| Formula | Space group | System | measured | Functional | Remark | Result |
|---|---|---|---|---|---|---|
| monoclinic Al2GaInO6(001) slab | C2/c, No. 15 | 7.8 Å thick layer | - | HSE06 | - | avg. NN distance r_NN 1.829 Å; extent of the slab's atomic coordinates along the surface normal 6.951 Å; minimum interatomic distance 1.720 Å |
| trigonal AlCuNiZr | P-3m1, No. 164 | neutral Ni vacancy (V_Ni), 32-site supercell | - | HSE06 | - | electronic DOS in a window of about ±0.4 eV centered on the Fermi energy 0.414 states/eV per atom |
| monoclinic CdHg2Te3(010) slab | Cc, No. 9 | 20.7 Å thick layer | - | HISS | - | computed direct gap E_g,dir 1.177 eV |
| rhombohedral Ag3Co3Cu(11-20) slab | R3m, No. 160 | 4.0 Å thick layer | - | r2SCAN | - | surface energy σ 1.41 J m⁻² |
| trigonal Co3GaTi2(10-10) slab | P-3m1, No. 164 | 10.6 Å thick layer | - | MS-PBEl | - | work function 4.03 eV |
| CsO3Br | R3m | (11-20) surface, 12.9 Å film | - | MS1 | - | electron affinity (EA) 1.53 eV |
| Co4Pd3 | Immm | - | - | PBEsol | - | minimum optical phonon frequency ω_min at the Γ point (imaginary modes negative) 80.92 1/cm |
| Br4KOOs | - | Ba substitutional on K (Ba_K) in a sheet, site fraction 1/4 | - | HSE06 | doubtful: the cells may be in different spin or electronic states, so their differences needn't come from the stated change | total spin moment m_s of the cell 0.004 Bohr magnetons |
| hexagonal Al3BIr6Y2 | P-6m2, No. 187 | - | - | r2SCAN | - | density 12.24 g/cc; avg. NN distance r_NN 2.482 Å; length of lattice vector a 5.562 Å; lattice parameter c 7.204 Å; average distance from B to its 6 nearest neighbors 2.283 Å; average distance from Al to its 6 nearest neighbors 2.458 Å |
| triclinic As3S2SbSc6 | P-1, No. 2 | Ga substitutional on Sc (Ga_Sc) (next to 3 As, 2 S and 1 Sb), site fraction 1/18 | - | r2SCAN | - | length of lattice vector a 3.874 Å; lattice constant b 7.792 Å; lattice parameter c 8.634 Å; mean distance between the dopant and its 6 nearest neighbours 2.804 Å; relative variation of the volume per atom 0.779 % |
| trigonal Au3Ca3Mg2 | P-31m, No. 162 | neutral Ca-on-Au antisite defect (Ca_Au), 48-site supercell | - | HISS | - | electronic DOS in a window of about ±0.4 eV centered on the Fermi energy 0.432 states/eV per atom |
| rhombohedral Al3GaPSb3(11-20) slab | R3m, No. 160 | 4.2 Å thick layer | - | HSE06 | - | electron affinity (EA) 3.53 eV |
| D4 silver antimony telluride | - | - | AgSbTe2 (Fm-3m): formation enthalpy -44.5 kJ/mol (298 K, EMF) | HSE06 | doubtful: it includes the strain energy of another functional's geometry | formation energy -0.10 eV atom⁻¹ |
| L21 GaNi2Sc | - | - | - | HSE06 | - | computed bandgap energy 0.00 eV |
| monoclinic O6ScSr2Ta | C2/m, No. 12 | Mo substitutional on Ta (Mo_Ta), site fraction 1/4 | - | HSE06 | - | computed max. energy gap near E_F 1.986 eV; computed gap between the highest occupied and lowest unoccupied levels 1.853 eV; total spin moment m_s of the cell 1 Bohr magnetons; maximum spin magnetic moment on a single atom 0.580 Bohr magnetons |
| orthorhombic Ag5CuTi4 | Amm2, No. 38 | - | - | PBEsol | - | magnetic moment per atom 0.24 μ_B/atom |
| monoclinic La3MnRu5Sb6 | P2, No. 3 | two widely spaced dopants | - | AM05 | - | electronic DOS in a window of about ±0.4 eV centered on the Fermi energy 0.761 states/eV per atom; near-E_F spin polarization -12.46 %; total spin moment m_s of the cell 5.998 Bohr magnetons; maximum spin magnetic moment on a single atom 3.406 Bohr magnetons |
| tetragonal Fe2NdSi2 | I4/mmm, No. 139 | - | - | TASK | - | magnetic moment per atom 1.61 μ_B/atom |
| rhombohedral Mo3Ta2(0001) slab | R-3m, No. 166 | 9.3 Å thick layer | - | HSE06 | - | electronic DOS in a window of about ±0.2 eV centered on the Fermi energy 0.820 states/eV per atom |
| trigonal AlBGa2P4 | P3m1, No. 156 | S substitutional on P (S_P) (next to 1 Al and 3 Ga), site fraction 1/16 | - | PBEsol | - | computed max. energy gap near E_F 0.736 eV; computed gap between the highest occupied and lowest unoccupied levels 0.000 eV |
| orthorhombic O6Ti2V(001) slab | Pnnm, No. 58 | 12.4 Å thick layer | - | HSE06 | - | computed bandgap energy 2.46 eV |
| CdI2-type nickel dioxide | - | Cr substitutional on Ni (Cr_Ni), site fraction 1/9 | - | LDA | - | total spin moment m_s of the cell 2 Bohr magnetons; maximum spin magnetic moment on a single atom 1.885 Bohr magnetons |
| tetragonal AlCuGa2Sr | I-4m2, No. 119 | Au substitutional on Cu (Au_Cu), site fraction 1/5 | - | HSE06 | doubtful: it includes the strain energy of another functional's geometry | substitution energy -0.72 eV |
| monoclinic Mn2Ni4Zn3(001) slab | C2/m, No. 12 | 7.4 Å thick layer | - | AM05 | - | work function 3.78 eV |